Simulation summary

BLYP predicts that the (100) surface of TiSiO4 in Cmmm (12.6 Å film) has a conduction band minimum below the vacuum level of 5.95 eV.
PBE0@PBE gives the (10-11) surface of BaCd2P2 in P-3m1 (10.3 Å film) a conduction band minimum below the vacuum level of 2.14 eV.
PBEsol predicts that the (0001) surface of α-quartz GeO2 in P3121 (7.6 Å film) has a conduction band minimum below the vacuum level of 5.45 eV.
LDA predicts that AlGaAs2 (110) in Pmn21 (10.8 Å film) has a conduction band minimum below the vacuum level of 4.09 eV.
vdW-DF-cx predicts that a (110)-oriented slab of CaTe (about 9 Å thick, with Zn for the outermost Ca) has a conduction band minimum below the vacuum level of 5.38 eV.
PBEsol predicts that AlInPSb (11-20) in P3m1 (6.4 Å film) has a conduction band minimum below the vacuum level of 4.75 eV.
LDA gives the (110) surface of chalcopyrite AgInSe2 in I-42d (6.6 Å film) a conduction band minimum below the vacuum level of 4.55 eV.
HSE06@PBE gives the (100) surface of In2O3 in C2/m (11.6 Å film) a conduction band minimum below the vacuum level of 5.37 eV. In the lab, In2O3 (Ia-3) shows an electron affinity of 4.5 eV.